Calculated properties

Ba1 Ge2 Ru2 in Fddd, biaxially strained by +3% in the (010) plane, cell otherwise fixed
functional: GGA-PBEsol
electronic DOS in a window of about ±0.2 eV centered on the Fermi energy: 0.303 states/eV per atom
strain-induced change in total energy: 25.48 meV atom⁻¹
average in-plane stress (σ_xx + σ_yy)/2 (tensile > 0): 6.143 GPa

Ga1 Sc1 Zn2 in Cmcm
functional: r²SCAN
electronic DOS in a window of about ±0.2 eV centered on the Fermi energy: 0.306 states/eV per atom

ordered YP0.8Sb0.2 in R-3m, biaxially strained by -1.5% in the (10-10) plane
functional: r²SCAN
electronic DOS in a window of about ±0.2 eV centered on the Fermi energy: 0.137 states/eV per atom
strain-induced change in total energy: 6.177 meV atom⁻¹
average in-plane stress (σ_xx + σ_yy)/2 (tensile > 0): -2.689 GPa

Sc3SiS2 in Immm, +1% biaxial strain in the (001) plane
functional: LDA
electronic DOS in a window of about ±0.2 eV centered on the Fermi energy: 0.322 states/eV per atom

ordered TiP0.5Sb0.5 in P63/mmc, uniaxially strained by +2% along [11-20], zero transverse strain
functional: LDA+SOC
electronic DOS in a window of about ±0.2 eV centered on the Fermi energy: 0.354 states/eV per atom
strain-induced change in total energy: 4.421 meV atom⁻¹
uniaxial stress (+ tensile, − compressive): 3.984 GPa

Bi2 Ga1 Ti3 Zr3 in P-62m, biaxially strained by +0.8% in the (0001) plane
functional: r²SCAN
electronic DOS in a window of about ±0.2 eV centered on the Fermi energy: 0.293 states/eV per atom
strain-induced change in total energy: 1.504 meV atom⁻¹
average in-plane stress (σ_xx + σ_yy)/2 (tensile > 0): 1.624 GPa

beta′-AgZn
functional: r²SCAN
electronic DOS in a window of about ±0.2 eV centered on the Fermi energy: 0.235 states/eV per atom
average v_F: 15.23 10⁵ m/s

Ge1 Nb1 O4 in I-4
functional: optB86b-vdW
electronic DOS in a window of about ±0.2 eV centered on the Fermi energy: 0.526 states/eV per atom